Simulation summary

amorphous In-Ga-Zn-O (In:Ga:Zn = 4:1:1), Zn atom (bonded to 4 O; 3.21 Å from the defect) at an O vacancy (charge +2; the missing O was bonded to 1 In, 1 Ga and 2 Zn; nearest metals In at 2.3 Å, Zn at 2.4 Å, Zn at 2.5 Å, Ga at 3.1 Å and Zn at 3.2 Å)
functional: DFT-r2SCAN
remark: not checked against measurements; a learned potential made the glass; includes a lasting rearrangement of the glass; without the cell's charged background, about 0.2 eV higher per unit of positive charge; with the core hole its sign may differ
initial-state Zn 1s core-level binding energy shift relative to the Zn average in the defect-free film: 0.19 eV
Zn 1s binding energy shift without final-state effects, relative to the same atom in the absence of the defect: -0.01 eV

amorphous In-Ga-Zn-O (In:Ga:Zn = 1:3:2), Zn atom (bonded to 5 O; 3.23 Å from the defect) at interstitial H (charge -1; as H on metal; nearest metals Zn at 1.7 Å, In at 1.8 Å, Ga at 2.8 Å, In at 3.2 Å and Zn at 3.2 Å)
functional: DFT-r2SCAN
remark: not checked against measurements; a learned potential made the glass; the structure isn't a minimum in HSE06; usually not the lowest form at this charge; without the cell's charged background, about 0.2 eV higher per unit of positive charge; with the core hole its sign may differ
initial-state Zn 1s core-level binding energy shift relative to the Zn average in the defect-free film: -0.71 eV
Zn 1s binding energy shift without final-state effects, relative to the same atom in the absence of the defect: -0.07 eV

amorphous In-Zn oxide (In:Zn = 1:5), Zn atom (bonded to 4 O; to 5 O without the defect; 2.58 Å from the defect) at interstitial H (charge -1; as a hydroxyl; nearest metals Zn at 2.3 Å, Zn at 2.3 Å, Zn at 2.6 Å, Zn at 2.7 Å and Zn at 2.9 Å)
functional: DFT-r2SCAN
remark: not checked against measurements; a learned potential made the glass; it may ionize in a larger cell; metals trap two of the electrons, and in HSE06 such forms are almost never as stable as charge +1; without the cell's charged background, about 0.2 eV higher per unit of positive charge; with the core hole its sign may differ
initial-state Zn 1s core-level binding energy shift relative to the Zn average in the defect-free film: -0.45 eV
Zn 1s binding energy shift without final-state effects, relative to the same atom in the absence of the defect: -0.26 eV

amorphous InGaZnO₄ (a-InGaZnO₄), Zn atom (bonded to 4 O; 3.73 Å from the defect) at an O vacancy (charge 0; the missing O was bonded to 2 Ga and 1 Zn; nearest metals In at 2.1 Å, Zn at 2.1 Å, Ga at 2.2 Å, Ga at 2.9 Å and In at 3.2 Å)
functional: DFT-r2SCAN
remark: not checked against measurements; a learned potential made the glass; with the core hole its sign may differ
initial-state Zn 1s core-level binding energy shift relative to the Zn average in the defect-free film: 0.25 eV
Zn 1s binding energy shift without final-state effects, relative to the same atom in the absence of the defect: 0.23 eV

amorphous In-Ga-Zn oxide (In:Ga:Zn = 2:1:1), Zn atom (bonded to 4 O; 3.26 Å from the defect) at an O vacancy (charge 0; the missing O was bonded to 1 In and 2 Ga; nearest metals In at 1.5 Å, Ga at 1.7 Å, Ga at 2.8 Å, Zn at 3.2 Å and Zn at 3.3 Å)
functional: DFT-r2SCAN
remark: not checked against measurements; a learned potential made the glass; with the core hole its sign may differ
initial-state Zn 1s core-level binding energy shift relative to the Zn average in the defect-free film: 0.08 eV
Zn 1s binding energy shift without final-state effects, relative to the same atom in the absence of the defect: 0.00 eV

amorphous In-Ga-Zn-O (In:Ga:Zn = 1:3:6), Zn atom (neighbours O at 1.95, 2.03, 2.09, 2.09 and 2.21 Å; nearest metal Zn at 2.67 Å; 2.82 Å from the defect) at interstitial H (charge +1; as a hydroxyl; nearest metals Zn at 2.4 Å, Zn at 2.5 Å, Zn at 2.6 Å, Zn at 2.8 Å and Zn at 2.9 Å)
functional: DFT-r2SCAN
remark: not checked against measurements; a learned potential made the glass; includes a lasting rearrangement of the glass; without the cell's charged background, about 0.2 eV higher per unit of positive charge; with the core hole its sign may differ
initial-state Zn 1s core-level binding energy shift relative to the Zn average in the defect-free film: -0.32 eV
Zn 1s binding energy shift without final-state effects, relative to the same atom in the absence of the defect: -0.91 eV

amorphous In-Ga-Zn-O (In:Ga:Zn = 1:1:2), Zn atom (bonded to 4 O; 3.62 Å from the defect) at an O vacancy (charge +2; the missing O was bonded to 1 Ga and 2 Zn; nearest metals Zn at 2.4 Å, Zn at 2.5 Å, Ga at 3.0 Å, Zn at 3.6 Å and Zn at 3.6 Å)
functional: DFT-r2SCAN
remark: not checked against measurements; a learned potential made the glass; without the cell's charged background, about 0.2 eV higher per unit of positive charge; with the core hole its sign may differ
initial-state Zn 1s core-level binding energy shift relative to the Zn average in the defect-free film: 0.27 eV
Zn 1s binding energy shift without final-state effects, relative to the same atom in the absence of the defect: 0.03 eV

amorphous In-Zn oxide (In:Zn = 1:1), Zn atom (bonded to 4 O; 2.87 Å from the defect) at interstitial H (charge +1; as a hydroxyl; nearest metals Zn at 2.3 Å, Zn at 2.5 Å, In at 2.6 Å, Zn at 2.9 Å and In at 2.9 Å)
functional: DFT-r2SCAN
remark: not checked against measurements; a learned potential made the glass; without the cell's charged background, about 0.2 eV higher per unit of positive charge; with the core hole its sign may differ
initial-state Zn 1s core-level binding energy shift relative to the Zn average in the defect-free film: -0.29 eV
Zn 1s binding energy shift without final-state effects, relative to the same atom in the absence of the defect: 0.11 eV